Within a collision-limit estimate on PBE0-D3(BJ), the gas-phase reaction InMeCl2 → InCl2 + Me (remark: not checked against measurements) is found to have a log10 of the upper limit to the high-pressure-limit rate constant (s⁻¹) at 200 °C of -9.8, a log10 of the upper limit to the high-pressure-limit rate constant (s⁻¹) at 300 °C of -4.9 and a log10 of the upper limit to the high-pressure-limit rate constant (s⁻¹) at 400 °C of -1.5.
the gas-phase reaction Zr(SiH3)(OMe)3 → Zr(SiH3)(OMe)2 + OMe was studied in a collision-limit estimate on CCSD(T)//PBE0-D3(BJ) (remark: not checked against measurements), where its log10 of the upper limit to the high-pressure-limit rate constant (s⁻¹) at 200 °C equals -36.7, its log10 of the upper limit to the high-pressure-limit rate constant (s⁻¹) at 300 °C equals -27.0 and its log10 of the upper limit to the high-pressure-limit rate constant (s⁻¹) at 400 °C equals -20.1.
the gas-phase reaction TiCl4(NH3) → TiCl4 + NH3 was studied in a collision-limit estimate on ωB97M(2)//PBE0-D3(BJ) (remark: not checked against measurements), where its log10 of the upper limit to the high-pressure-limit rate constant (s⁻¹) at 200 °C equals 10.1, its log10 of the upper limit to the high-pressure-limit rate constant (s⁻¹) at 300 °C equals 11.3 and its log10 of the upper limit to the high-pressure-limit rate constant (s⁻¹) at 400 °C equals 12.1.
Within a collision-limit estimate on r²SCAN-D4//PBE0-D3(BJ), the gas-phase reaction MoCl3(OiPr)2 → MoCl3(OiPr) + OiPr (remark: not checked against measurements) is found to have a log10 of the upper limit to the high-pressure-limit rate constant (s⁻¹) at 200 °C of -9.5, a log10 of the upper limit to the high-pressure-limit rate constant (s⁻¹) at 300 °C of -4.3 and a log10 of the upper limit to the high-pressure-limit rate constant (s⁻¹) at 400 °C of -0.6.
the gas-phase reaction W(C2H4)(CO)5 → W(CO)5 + C2H4 was studied in a collision-limit estimate on PBE0-D3(BJ) (remark: not checked against measurements), where its log10 of the upper limit to the high-pressure-limit rate constant (s⁻¹) at 200 °C equals 2.5, its log10 of the upper limit to the high-pressure-limit rate constant (s⁻¹) at 300 °C equals 5.2 and its log10 of the upper limit to the high-pressure-limit rate constant (s⁻¹) at 400 °C equals 7.1.
Within a collision-limit estimate on ωB97M(2)//PBE0-D3(BJ), the gas-phase reaction SiH(NMe2)3 → Si(NMe2)3 + H (remark: not checked against measurements) is found to have a log10 of the upper limit to the high-pressure-limit rate constant (s⁻¹) at 200 °C of -26.4, a log10 of the upper limit to the high-pressure-limit rate constant (s⁻¹) at 300 °C of -18.8 and a log10 of the upper limit to the high-pressure-limit rate constant (s⁻¹) at 400 °C of -13.4.
Within a collision-limit estimate on ωB97M(2)//PBE0-D3(BJ), the gas-phase reaction BCl2(OtBu) → BCl2 + OtBu (remark: not checked against measurements) is found to have a log10 of the upper limit to the high-pressure-limit rate constant (s⁻¹) at 200 °C of -43.2, a log10 of the upper limit to the high-pressure-limit rate constant (s⁻¹) at 300 °C of -32.2 and a log10 of the upper limit to the high-pressure-limit rate constant (s⁻¹) at 400 °C of -24.5.
Within a collision-limit estimate on ωB97M(2)//PBE0-D3(BJ), the gas-phase reaction LaBr3 → LaBr2 + Br (remark: not checked against measurements) is found to have a log10 of the upper limit to the high-pressure-limit rate constant (s⁻¹) at 200 °C of -33.3, a log10 of the upper limit to the high-pressure-limit rate constant (s⁻¹) at 300 °C of -24.6 and a log10 of the upper limit to the high-pressure-limit rate constant (s⁻¹) at 400 °C of -18.4.
Within a collision-limit estimate on ωB97M(2)//PBE0-D3(BJ), the gas-phase reaction LaCp2(hmds) → LaCp2 + hmds (hmds: bis(trimethylsilyl)amido) (remark: not checked against measurements) is found to have a log10 of the upper limit to the high-pressure-limit rate constant (s⁻¹) at 200 °C of -31.3, a log10 of the upper limit to the high-pressure-limit rate constant (s⁻¹) at 300 °C of -22.2 and a log10 of the upper limit to the high-pressure-limit rate constant (s⁻¹) at 400 °C of -15.7.
Within a collision-limit estimate on r²SCAN-D4//PBE0-D3(BJ), the gas-phase reaction SnMe3(NiPr2) → SnMe3 + NiPr2 (remark: not checked against measurements) is found to have a log10 of the upper limit to the high-pressure-limit rate constant (s⁻¹) at 200 °C of -5.4, a log10 of the upper limit to the high-pressure-limit rate constant (s⁻¹) at 300 °C of -1.0 and a log10 of the upper limit to the high-pressure-limit rate constant (s⁻¹) at 400 °C of 2.0.
the gas-phase reaction SeEtCl → SeCl + Et was studied in a collision-limit estimate on CCSD(T)//PBE0-D3(BJ) (remark: not checked against measurements), where its log10 of the upper limit to the high-pressure-limit rate constant (s⁻¹) at 200 °C equals -10.1, its log10 of the upper limit to the high-pressure-limit rate constant (s⁻¹) at 300 °C equals -5.1 and its log10 of the upper limit to the high-pressure-limit rate constant (s⁻¹) at 400 °C equals -1.6.
the gas-phase reaction TeCl(OtBu) → TeCl + OtBu was studied in a collision-limit estimate on ωB97M(2)//PBE0-D3(BJ) (remark: not checked against measurements; spin-orbit coupling is treated only roughly), where its log10 of the upper limit to the high-pressure-limit rate constant (s⁻¹) at 200 °C equals -7.6, its log10 of the upper limit to the high-pressure-limit rate constant (s⁻¹) at 300 °C equals -3.1 and its log10 of the upper limit to the high-pressure-limit rate constant (s⁻¹) at 400 °C equals 0.1.
Within a collision-limit estimate on ωB97M-V//PBE0-D3(BJ), the gas-phase reaction Rh(C5Me5)(CO)2 → Rh(CO)2 + C5Me5 (remark: not checked against measurements; unsure, as CCSD(T) disagrees) is found to have a log10 of the upper limit to the high-pressure-limit rate constant (s⁻¹) at 200 °C of -17.9, a log10 of the upper limit to the high-pressure-limit rate constant (s⁻¹) at 300 °C of -11.1 and a log10 of the upper limit to the high-pressure-limit rate constant (s⁻¹) at 400 °C of -6.3.
Within a collision-limit estimate on r²SCAN-D4//PBE0-D3(BJ), the gas-phase reaction V(NEtMe)4 → V(NEtMe)3 + NEtMe (remark: not checked against measurements) is found to have a log10 of the upper limit to the high-pressure-limit rate constant (s⁻¹) at 200 °C of -10.7, a log10 of the upper limit to the high-pressure-limit rate constant (s⁻¹) at 300 °C of -5.3 and a log10 of the upper limit to the high-pressure-limit rate constant (s⁻¹) at 400 °C of -1.4.
the gas-phase reaction Ga(OSiMe3)3 → Ga(OSiMe3)2 + OSiMe3 was studied in a collision-limit estimate on PBE0-D3(BJ) (remark: not checked against measurements), where its log10 of the upper limit to the high-pressure-limit rate constant (s⁻¹) at 200 °C equals -26.5, its log10 of the upper limit to the high-pressure-limit rate constant (s⁻¹) at 300 °C equals -18.2 and its log10 of the upper limit to the high-pressure-limit rate constant (s⁻¹) at 400 °C equals -12.3.
Within a collision-limit estimate on ωB97M(2)//PBE0-D3(BJ), the gas-phase reaction ScCl2(SMe) → ScCl2 + SMe (remark: not checked against measurements) is found to have a log10 of the upper limit to the high-pressure-limit rate constant (s⁻¹) at 200 °C of -20.9, a log10 of the upper limit to the high-pressure-limit rate constant (s⁻¹) at 300 °C of -14.1 and a log10 of the upper limit to the high-pressure-limit rate constant (s⁻¹) at 400 °C of -9.3.
Within a collision-limit estimate on ωB97M-V//PBE0-D3(BJ), the gas-phase reaction ZnCl2(SMe2) → ZnCl2 + Me2S (remark: not checked against measurements) is found to have a log10 of the upper limit to the high-pressure-limit rate constant (s⁻¹) at 200 °C of 8.7, a log10 of the upper limit to the high-pressure-limit rate constant (s⁻¹) at 300 °C of 10.1 and a log10 of the upper limit to the high-pressure-limit rate constant (s⁻¹) at 400 °C of 11.1.
the gas-phase reaction SnEt4 → SnEt3 + Et was studied in a collision-limit estimate on r²SCAN-D4//PBE0-D3(BJ) (remark: not checked against measurements), where its log10 of the upper limit to the high-pressure-limit rate constant (s⁻¹) at 200 °C equals -6.0, its log10 of the upper limit to the high-pressure-limit rate constant (s⁻¹) at 300 °C equals -1.4 and its log10 of the upper limit to the high-pressure-limit rate constant (s⁻¹) at 400 °C equals 1.8.
the gas-phase reaction SiEtF3 → SiEtF2 + F was studied in a collision-limit estimate on CCSD(T)//PBE0-D3(BJ) (remark: not checked against measurements), where its log10 of the upper limit to the high-pressure-limit rate constant (s⁻¹) at 200 °C equals -58.2, its log10 of the upper limit to the high-pressure-limit rate constant (s⁻¹) at 300 °C equals -45.0 and its log10 of the upper limit to the high-pressure-limit rate constant (s⁻¹) at 400 °C equals -35.7.
the gas-phase reaction [Cu(NEt2)]2 → 2 Cu(NEt2) was studied in a collision-limit estimate on PBE0-D3(BJ) (remark: not checked against measurements), where its log10 of the upper limit to the high-pressure-limit rate constant (s⁻¹) at 200 °C equals -6.9, its log10 of the upper limit to the high-pressure-limit rate constant (s⁻¹) at 300 °C equals -2.2 and its log10 of the upper limit to the high-pressure-limit rate constant (s⁻¹) at 400 °C equals 1.0.
Within a collision-limit estimate on ωB97M(2)//PBE0-D3(BJ), the gas-phase reaction SiH3(vinyl) → SiH3 + vinyl (remark: not checked against measurements) is found to have a log10 of the upper limit to the high-pressure-limit rate constant (s⁻¹) at 200 °C of -26.3, a log10 of the upper limit to the high-pressure-limit rate constant (s⁻¹) at 300 °C of -18.5 and a log10 of the upper limit to the high-pressure-limit rate constant (s⁻¹) at 400 °C of -13.0.
Within a collision-limit estimate on ωB97M(2)//PBE0-D3(BJ), the gas-phase reaction Si(NCO)4 → Si(NCO)3 + NCO (remark: not checked against measurements) is found to have a log10 of the upper limit to the high-pressure-limit rate constant (s⁻¹) at 200 °C of -38.6, a log10 of the upper limit to the high-pressure-limit rate constant (s⁻¹) at 300 °C of -28.5 and a log10 of the upper limit to the high-pressure-limit rate constant (s⁻¹) at 400 °C of -21.3.
Within a collision-limit estimate on CCSD(T)//PBE0-D3(BJ), the gas-phase reaction MoF6 → MoF5 + F (remark: not checked against measurements) is found to have a log10 of the upper limit to the high-pressure-limit rate constant (s⁻¹) at 200 °C of -19.9, a log10 of the upper limit to the high-pressure-limit rate constant (s⁻¹) at 300 °C of -13.2 and a log10 of the upper limit to the high-pressure-limit rate constant (s⁻¹) at 400 °C of -8.5.
the gas-phase reaction Mg(acac)2(OH2) → Mg(acac)2 + H2O (acac: acetylacetonato) was studied in a collision-limit estimate on r²SCAN-D4//PBE0-D3(BJ) (remark: not checked against measurements), where its log10 of the upper limit to the high-pressure-limit rate constant (s⁻¹) at 200 °C equals 11.3, its log10 of the upper limit to the high-pressure-limit rate constant (s⁻¹) at 300 °C equals 12.2 and its log10 of the upper limit to the high-pressure-limit rate constant (s⁻¹) at 400 °C equals 12.7.
Within a collision-limit estimate on ωB97M(2)//PBE0-D3(BJ), the gas-phase reaction Pb(OMe)4 → Pb(OMe)3 + OMe (remark: not checked against measurements) is found to have a log10 of the upper limit to the high-pressure-limit rate constant (s⁻¹) at 200 °C of -1.5, a log10 of the upper limit to the high-pressure-limit rate constant (s⁻¹) at 300 °C of 2.1 and a log10 of the upper limit to the high-pressure-limit rate constant (s⁻¹) at 400 °C of 4.7.
the gas-phase reaction [In(CF3)3]2 → 2 In(CF3)3 was studied in a collision-limit estimate on ωB97M(2)//PBE0-D3(BJ) (remark: not checked against measurements; the dimer is a loose pair), where its log10 of the upper limit to the high-pressure-limit rate constant (s⁻¹) at 200 °C equals 12.8.
the gas-phase reaction ZnH(OH) → Zn(OH) + H was studied in a collision-limit estimate on ωB97M(2)//PBE0-D3(BJ) (remark: not checked against measurements), where its log10 of the upper limit to the high-pressure-limit rate constant (s⁻¹) at 200 °C equals -21.1, its log10 of the upper limit to the high-pressure-limit rate constant (s⁻¹) at 300 °C equals -14.5 and its log10 of the upper limit to the high-pressure-limit rate constant (s⁻¹) at 400 °C equals -9.9.
Within a collision-limit estimate on CCSD(T)//PBE0-D3(BJ), the gas-phase reaction SnCl3(SH) → SnCl3 + SH (remark: not checked against measurements) is found to have a log10 of the upper limit to the high-pressure-limit rate constant (s⁻¹) at 200 °C of -13.6, a log10 of the upper limit to the high-pressure-limit rate constant (s⁻¹) at 300 °C of -8.2 and a log10 of the upper limit to the high-pressure-limit rate constant (s⁻¹) at 400 °C of -4.4.
Within a collision-limit estimate on PBE0-D3(BJ), the gas-phase reaction BF3(NHMe2) → BF3 + HNMe2 (remark: not checked against measurements) is found to have a log10 of the upper limit to the high-pressure-limit rate constant (s⁻¹) at 200 °C of 5.9, a log10 of the upper limit to the high-pressure-limit rate constant (s⁻¹) at 300 °C of 8.1 and a log10 of the upper limit to the high-pressure-limit rate constant (s⁻¹) at 400 °C of 9.6.
the gas-phase reaction SiCl3(dmp) → SiCl3 + dmp (dmp: 3-dimethylaminopropyl) was studied in a collision-limit estimate on ωB97M-V//PBE0-D3(BJ) (remark: not checked against measurements), where its log10 of the upper limit to the high-pressure-limit rate constant (s⁻¹) at 200 °C equals -22.5, its log10 of the upper limit to the high-pressure-limit rate constant (s⁻¹) at 300 °C equals -14.9 and its log10 of the upper limit to the high-pressure-limit rate constant (s⁻¹) at 400 °C equals -9.5.
the gas-phase reaction SiH3(SMe) → SiH3 + SMe was studied in a collision-limit estimate on ωB97M-V//PBE0-D3(BJ) (remark: not checked against measurements), where its log10 of the upper limit to the high-pressure-limit rate constant (s⁻¹) at 200 °C equals -21.1, its log10 of the upper limit to the high-pressure-limit rate constant (s⁻¹) at 300 °C equals -14.3 and its log10 of the upper limit to the high-pressure-limit rate constant (s⁻¹) at 400 °C equals -9.6.
Within a collision-limit estimate on CCSD(T)//PBE0-D3(BJ), the gas-phase reaction HfCl3(NH2) → HfCl2(NH2) + Cl (remark: not checked against measurements) is found to have a log10 of the upper limit to the high-pressure-limit rate constant (s⁻¹) at 200 °C of -39.3, a log10 of the upper limit to the high-pressure-limit rate constant (s⁻¹) at 300 °C of -29.6 and a log10 of the upper limit to the high-pressure-limit rate constant (s⁻¹) at 400 °C of -22.8.